compound, space group, case, method, vacuum work function [eV]
(112) tetragonal Re2OsGeAs6 surface, I4/mmm, -, r2SCAN+rVV10, 5.0
orthorhombic Sr3NiCu2 intermetallic, Cmcm, "(041)-oriented surface, NSP calculation", r²SCAN, 2.5
(20-21) hexagonal iron gallium germanide Fe3GaGe2 surface, P6/mmm, -, r²SCAN, 4.5
(10-14) hexagonal iron tantalum nitride FeTa2N3 surface, P63/mmc, -, r²SCAN, 4.1
BaSrCu2, Pmmn, (001) surface, r²SCAN, 2.4
BaSrGe3, Cmcm, (101) surface, r²SCAN, 3.1
tetragonal FePd (iron palladium), P4/mmm, (110)-oriented surface, r²SCAN, 4.7
hexagonal CaRh2Zn3 intermetallic, P6/mmm, (21-30)-oriented surface, GGA-PBEsol, 3.7
(021) orthorhombic Co3SbTe2 surface, Cmcm, -, r²SCAN, 4.7
orthorhombic BaLaAu3 intermetallic, Cmcm, (131)-oriented surface, r²SCAN, 2.8
(11-22) hexagonal lutetium platinum arsenide LuPtAs surface, P-6m2, -, r²SCAN, 4.2
orthorhombic Ti2ReBe intermetallic, Pmma, (001)-oriented surface, GGA-PBEsol, 3.8
hexagonal BaAg2Al3 intermetallic, P6/mmm, (11-20)-oriented surface, r²SCAN, 3.6
trigonal CoTe (cobalt(II) telluride), P-3m1, (0001)-oriented surface, r²SCAN, 4.5
(2-1-12) trigonal yttrium niobium carbide Y6Nb3C8 surface, P-31m, -, r²SCAN, 3.4
orthorhombic Zr2IrAu3 intermetallic, Amm2, (010)-oriented surface, r²SCAN, 4.5
tetragonal Nb4Pt4In3Ga intermetallic, I-42m, (101)-oriented surface, r2SCAN+rVV10, 4.3
orthorhombic Zr6AgAu2 intermetallic, Fmmm, (133)-oriented surface, r²SCAN, 3.9
(11-24) hexagonal barium tungsten nitride BaW3N6 surface, P63/mcm, -, r2SCAN+rVV10, 4.9
(010) orthorhombic niobium gallium germanide NbGaGe surface, Fdd2, -, r²SCAN, 3.8
(001) tetragonal Ba3SrSn2RuO10 surface, P4/nmm, -, r²SCAN, 2.0
orthorhombic AcAl3 intermetallic, Cmcm, (150)-oriented surface, r²SCAN, 3.7
tetragonal Ni2Pd3Pt5 intermetallic, P4/mmm, (105)-oriented surface, r²SCAN, 5.3
(10-11) hexagonal zirconium molybdenum nitride ZrMoN2 surface, P63/mmc, -, r²SCAN, 3.0